DFT results

With r²SCAN, we obtain for TaV5Sn2 (P-4m2) an average net Bader charge per Ta atom of 0.05 e, an average net Bader charge per V atom of 0.45 e and an average net Bader charge per Sn atom of -1.15 e.

Calculations on PtRhScY (P4mm) with r²SCAN yield an average net Bader charge per Y atom of 1.66 e, an average net Bader charge per Sc atom of 1.63 e, an average net Bader charge per Rh atom of -1.59 e and an average net Bader charge per Pt atom of -1.70 e.

Calculations on KYZnCl6 (P-31c) with r2SCAN+rVV10 yield an average net Bader charge per K atom of 0.87 e, an average net Bader charge per Y atom of 2.19 e, an average net Bader charge per Zn atom of 1.24 e and an average net Bader charge per Cl atom of -0.72 e.

Calculations on W2O11P2 (Pnnm) with r²SCAN yield an average net Bader charge per W atom of 3.18 e, an average net Bader charge per P atom of 3.91 e and an average net Bader charge per O atom of -1.29 e.

With r2SCAN+rVV10, we obtain for Bi3In3Sr2 (Pmmm) an average net Bader charge per Sr atom of 1.32 e, an average net Bader charge per In atom of -0.19 e and an average net Bader charge per Bi atom of -0.69 e.

Calculations on C6H7CdI2NO (P-1) with r2SCAN+rVV10 yield an average net Bader charge per N atom of -0.77 e, an average net Bader charge per H atom of 0.09 e, an average net Bader charge per Cd atom of 1.01 e, an average net Bader charge per C atom of 0.15 e, an average net Bader charge per O atom of -0.72 e and an average net Bader charge per I atom of -0.51 e.

Calculations on AgLaOSe (P4/nmm) with r²SCAN yield an average net Bader charge per Ag atom of 0.25 e, an average net Bader charge per La atom of 2.06 e, an average net Bader charge per O atom of -1.35 e and an average net Bader charge per Se atom of -0.96 e.

Calculations on RhSc6As2 (P-62m) with r²SCAN yield an average net Bader charge per Sc atom of 1.32 e, an average net Bader charge per Rh atom of -3.51 e and an average net Bader charge per As atom of -2.21 e.

Calculations on C6H6N4S4 (C2/c) with r2SCAN+rVV10 yield an average net Bader charge per C atom of 0.27 e, an average net Bader charge per H atom of 0.07 e, an average net Bader charge per N atom of -0.76 e and an average net Bader charge per S atom of 0.25 e.

With r2SCAN+rVV10, we obtain for InBaRb2Sb2 (Pmc2_1) an average net Bader charge per Rb atom of 0.70 e, an average net Bader charge per Ba atom of 1.28 e, an average net Bader charge per In atom of 0.03 e and an average net Bader charge per Sb atom of -1.36 e.

With r²SCAN, we obtain for InCa3As2N (Immm) an average net Bader charge per Ca atom of 1.43 e, an average net Bader charge per In atom of 1.02 e, an average net Bader charge per As atom of -1.78 e and an average net Bader charge per N atom of -1.75 e.

With r2SCAN+rVV10, we obtain for C14H12CoN4O2 (C2/c) an average net Bader charge per Co atom of 1.33 e, an average net Bader charge per C atom of 0.44 e, an average net Bader charge per O atom of -1.27 e, an average net Bader charge per N atom of -1.45 e and an average net Bader charge per H atom of 0.07 e.

With r2SCAN+U+rVV10, we obtain for CsTl2Mn3Cl9 (R-3m) an average net Bader charge per Cs atom of 0.87 e, an average net Bader charge per Tl atom of 0.82 e, an average net Bader charge per Mn atom of 1.44 e and an average net Bader charge per Cl atom of -0.76 e.

With r²SCAN, we obtain for Ga2NiZr (I4mm) an average net Bader charge per Zr atom of 1.48 e, an average net Bader charge per Ni atom of -0.84 e and an average net Bader charge per Ga atom of -0.32 e.

With r2SCAN+rVV10, we obtain for Ba2N2S (C2/c) an average net Bader charge per Ba atom of 1.43 e, an average net Bader charge per N atom of -0.70 e and an average net Bader charge per S atom of -1.46 e.

With r²SCAN, we obtain for Ga4Ni2Ca3 (C2/m) an average net Bader charge per Ca atom of 1.35 e, an average net Bader charge per Ni atom of -0.82 e and an average net Bader charge per Ga atom of -0.60 e.

With r²SCAN, we obtain for VCr3AlS8 (R3m) an average net Bader charge per Al atom of 2.34 e, an average net Bader charge per Cr atom of 1.40 e, an average net Bader charge per V atom of 1.61 e and an average net Bader charge per S atom of -1.02 e.

Calculations on PtO2(O2) (C2/m) with r2SCAN+rVV10 yield an average net Bader charge per Pt atom of 1.59 e and an average net Bader charge per O atom of -0.40 e.

With r²SCAN, we obtain for ZnAg7F12 (R-3) an average net Bader charge per Ag atom of 0.99 e, an average net Bader charge per Zn atom of 1.48 e and an average net Bader charge per F atom of -0.70 e.

With r2SCAN+rVV10, we obtain for CeRbP2S6 (P2_1/c) an average net Bader charge per Rb atom of 0.84 e, an average net Bader charge per Ce atom of 1.94 e, an average net Bader charge per P atom of 1.39 e and an average net Bader charge per S atom of -0.93 e.

Calculations on IrNiBaP2 (I-4m2) with r²SCAN yield an average net Bader charge per Ba atom of 1.31 e, an average net Bader charge per Ni atom of 0.21 e, an average net Bader charge per Ir atom of -0.49 e and an average net Bader charge per P atom of -0.51 e.

Calculations on Al2Ca6Sb (Immm) with r²SCAN yield an average net Bader charge per Al atom of -2.11 e and an average net Bader charge per Sb atom of -2.26 e.

Calculations on Sn2ZnIr2 (Immm) with r²SCAN yield an average net Bader charge per Ir atom of -1.05 e, an average net Bader charge per Zn atom of 0.48 e and an average net Bader charge per Sn atom of 0.81 e.

Calculations on Pt5RhNi6 (Immm) with r²SCAN yield an average net Bader charge per Ni atom of 0.40 e, an average net Bader charge per Rh atom of -0.08 e and an average net Bader charge per Pt atom of -0.46 e.